First-principles data

PBEsol ΔSCF on r2SCAN+rVV10 geometries gives a Cl atom (bonded to Hf of the surface; accepting an H bond from O) of reacted AlCl3 (split into AlCl2 (on Hf and O) and Cl (on Hf)) on hydroxylated monoclinic HfO2(001), with 7.6 bridging OH per nm² (coverage 0.95 per nm²) (remark: its lab check passed, but had no case like this; other products may be lower) a core-level Cl 2p3/2 binding energy (from the vacuum level of the adsorbate-free surface, calibrated to one measured line) of 202.73 eV.
RPBE on rescaled rev-vdW-DF2 geometries predicts that inward diffusion of N at the ferromagnetic Ni(111) surface (2 N adatoms per cell (4.2 per nm²), the least tightly bound one going from its lowest-energy adsorbed state to its lowest-energy absorbed state up to 2.15 Å deep, the rest staying on the surface) (remark: not checked against measurements; the saddle leads to a state with another adatom moved) has an overall barrier (without zero-point energy) of 1.18 eV.